{"compound": "AlZr", "space_group": "Cmcm", "system": "no deviation from stoichiometry", "method": "PBEsol + transition-state theory with r2SCAN vibrations", "remark": "the same calculation in r2SCAN missed its lab check on diffusion in compounds; a lower path may exist", "local Arrhenius slope at 300 °C, as an activation energy, of the net-transport (not tracer) diffusivity of Zr in the a direction [eV]": 4.40, "log10 of the mass-transport (non-tracer) diffusion coefficient of Zr along the a axis in cm²/s at 100 °C": -59.8, "log10 of the mass-transport (non-tracer) diffusion coefficient of Zr along the a axis in cm²/s at 300 °C": -39.1, "log10 of the mass-transport (non-tracer) diffusion coefficient of Zr along the a axis in cm²/s at 400 °C": -33.3}
{"compound": "ZrSi₂ (zirconium disilicide)", "space_group": "Cmcm", "system": "0.2 at.% Si-rich", "method": "r2SCAN + transition-state theory with r2SCAN vibrations", "remark": "this method missed its lab check on diffusion in compounds; a lower path may exist", "-d ln D/d(1/kBT) at 300 °C, D being the net-transport (not tracer) diffusivity of Zr along b [eV]": 4.95, "log10 D_Zr (cm²/s) at 100 °C, ∥ b, net transport, not tracer": -69.9, "log10 D_Zr (cm²/s) at 300 °C, ∥ b, net transport, not tracer": -46.5, "log10 D_Zr (cm²/s) at 400 °C, ∥ b, net transport, not tracer": -40.0, "pre-exponential D0 for net mass transport of Zr along [010], non-tracer [cm²/s]": 0.001, "activation volume for net-transport (non-tracer) diffusion of Zr along the b axis [atomic volumes]": 0.36}